| crystal | space group | case | theory | remark | result | lab value |
|---|---|---|---|---|---|---|
| BaYAuSe3 | Cmcm, #63 | - | r2SCAN+rVV10 | - | volume 26.4 Å³/atom | - |
| FrK2As | P-3m1 | - | r2SCAN | - | theoretical band gap 0.28 eV | - |
| SrYO2 | P2_1/m, #11 | - | r2SCAN | - | magnetic moment 0.00 μB/atom | - |
| KSrLaTi2ReO9 | P3c1 | - | r2SCAN+U | - | magnetic moment 0.00 μB/atom | - |
| CuHgO2 | I4_1/a, #88 | - | HSE06 | - | mean altermagnetic splitting in HSE06 0.079 eV | - |
| delafossite CuFeO2 | R-3m | - | r2SCAN+U | - | density 5.50 g/cm³ | density 5.41 g/cm³ (delafossite, natural mineral) |
| Cr2Si | P-62m | no spin | r2SCAN | - | volume 11.7 Å³/atom | - |
| CoMnN2 | I-42d | - | r2SCAN | - | volume 10.2 Å³/atom | - |
| Rh4SbTe3 | P6_3/mmc, #194 | - | r2SCAN | - | density 9.63 g/cm³; energy above competing phases 52 meV/atom; cohesive energy 4.27 eV/atom; states at Fermi level 0.58 per eV per atom | - |
| GeRuO3 | P-3m1, #164 | - | r2SCAN | the magnetic order is undecided | magnetic moment 0.13 μB/atom | - |
| Cm6NiSi2 | P-62m | - | r2SCAN | - | shear modulus 23 GPa; Young's modulus 60 GPa | - |
| Li2Cu2O3 | I4/mmm, #139 | - | r2SCAN | - | largest atomic moment 0.40 μB; magnetisation 0.00 T; size of the spin polarisation at Fermi level 0.00 %; lead of parallel spins over the best other order -27.3 meV per magnetic atom | - |
| Nb3MnC | P4/nmm | double counting: fixed, kelvin: 600 | r2SCAN+DMFT at 600 K with a fixed double counting, paramagnetic | - | paramagnet's gap by DMFT 0.0 eV; largest instantaneous local moment along one axis by DMFT 2.46 μB | - |
| BaS2 | I4/mmm | - | r2SCAN | - | theoretical least direct gap 1.74 eV | - |
| Mg7VO8 | R-3m, #166 | - | r2SCAN+U | - | largest atomic moment 2.17 μB; magnetisation 0.00 T; lead of parallel spins over the best other order -291 meV per magnetic atom | - |
| Li3B4O6N | R3, #146 | - | r2SCAN | - | density 3.03 g/cm³; energy above competing phases 138 meV/atom; cohesive energy 5.92 eV/atom | - |
| Ti7Ge | P-6m2, #187 | - | r2SCAN | - | formation energy -0.21 eV/atom | - |
| ordered K0.75Li0.25Ge | Pnma, #62 | - | r2SCAN | - | density 2.95 g/cm³; energy above competing phases -3 meV/atom; cohesive energy 2.78 eV/atom | - |
| Ta24Os5Au3 | Im-3 | - | r2SCAN | - | formation energy -0.28 eV/atom | - |
| Sc2Pd4GaGe | P4/mmm, #123 | - | r2SCAN | - | bulk modulus 143 GPa | - |
| U2IrZn3 | R-3m | - | r2SCAN | - | magnetic moment 0.00 μB/atom | - |
| Ag3PdGaO4 | P4/nmm, #129 | - | r2SCAN | - | density 7.19 g/cm³; energy above competing phases 225 meV/atom; cohesive energy 3.59 eV/atom; states at Fermi level 0.22 per eV per atom | - |
| CdIn2P2Te | Imm2 | - | HSE06 | - | theoretical least direct gap 1.20 eV | - |
| WNi4 | I4/m | - | r2SCAN | - | formation energy -0.06 eV/atom | - |